{"compound": "Ba4NiO6", "space_group": "R-3c", "system": "neutral Ni interstitial, 44-atom cell", "method": "DFT (PBEsol)", "net spin magnetisation per cell [μB]": 4, "maximum spin magnetic moment on a single atom [μB]": 1.075}